Simulation summary

Q: What does r2SCAN+U give for Cu2ZnO3 (space group F222)?
A: The E_form is -1.1 eV per atom.

Task: estimate the r2SCAN+rVV10 result for TcCCl7 (space group Amm2).
Answer: E_form -0.4 eV per atom

Task: estimate the r2SCAN+rVV10 result for Al2HfTe5 (space group P21/m).
Answer: E_form -0.7 eV per atom

Q: What does r2SCAN+rVV10 give for LaAgMgSe3 (space group Amm2)?
A: The E_form is -1.5 eV per atom.